Computed values

- a-HfO2 with a surface OH coverage of 6.7 per nm², reaction O-H* + BuCN → O-(BuCN·H)* (BuCN = pentanenitrile), 1.19 nm² cell: r2SCAN+rVV10 (remark: this method missed its lab check on barriers; one patch of a glass that a learned potential made) activation barrier (from the adsorbed state) 1.34 eV, transition-state energy (relative to the separated reactants) 0.16 eV